Computed values

Al₇BN₈ (#8), point defect Er_{Al}, an ordered alloy, on the 4b site with 4 N neighbours at a mean 1.90 Å, with the pure elements as reservoirs by HSE06 (remark: the guest's 4f shell is frozen; not checked against measurements) → defect formation energy with EF halfway between the VBM and CBM 1.14 eV, most stable charge state with the Fermi level at midgap 0.00 e, defect formation energy ΔHD,q (q = +2, EF = EV) -1.03 eV, defect formation energy ΔHD,q (q = 0, EF = EV) 1.14 eV